Computed values

1. Co2PtAl3, (110) film, about 8 Å thick (on the ordered crystal's own axes): DFT (r2SCAN) magnetic moment 0.26 μB/atom
2. In3Ga2As2Sb3 (R3m), (11-20) surface, 8.8 Å film: SOGGA calculated Eg 0.76 eV
3. Sr6S5Se(010) surface (C2/m), t_film = 6.4 Å: hybrid DFT (HSE06) surface formation energy 0.95 J m⁻²
4. intermetallic MgVRu2(110) surface (P4/mmm), t_film = 4.2 Å: r2SCAN+rVV10 mean density of states in a window of roughly ±0.2 eV centred on EF 1.012 states/eV per atom
5. Mg6TeSe5 (C2/m): DFT-PBEsol (remark: doubtful) me* 0.27 m₀
6. NiAu2Sb6 (P-31m), (11-20) surface, 13.6 Å film: vdW-DF2 mean density of states in a window of roughly ±0.2 eV centred on EF 0.495 states/eV per atom
7. LaPdP (lanthanum palladium phosphide) (P63/mmc), Ag(Pd) defect, 1 out of 8: DFT (r2SCAN) energy of substitution 1.60 eV
8. intermetallic Ru4Ir (P-6m2), Pd(Ru) defect (site 1 of 5), x_Pd = 12.5%: WC mean density of states in a window of roughly ±0.4 eV centred on EF 0.920 states/eV per atom